DFT results

InAl$_{3}$AsSb$_{3}$ [Amm2], As$_{\mathrm{In}}$[0], 32-atom host supercell, chemical potentials taken from the elemental phases by LDA (remark: doubtful: it includes the strain energy of another functional's geometry) → energy of formation 1.48 eV
MoRu$_{4}$Al$_{3}$ [P4/mmm], V$_{\mathrm{Al}}$[0] (site 1 of 3), 32-atom host supercell, chemical potentials taken from the elemental phases by OFR2 (remark: doubtful: it includes the strain energy of another functional's geometry) → energy of formation 4.07 eV
Mg$_{10}$LaPd$_{2}$ [P$\bar{1}$], Mg$_{\mathrm{Pd}}$[0], 26-atom host supercell, chemical potentials taken from the elemental phases by r2SCAN → energy of formation 1.34 eV
Ir$_{2}$CoAl$_{4}$ [R$\bar{3}$m], Ir$_{\mathrm{Al}}$[0] (13-fold site), 28-atom host supercell, chemical potentials taken from the elemental phases by HSE06 (remark: doubtful: it includes the strain energy of another functional's geometry) → energy of formation 2.66 eV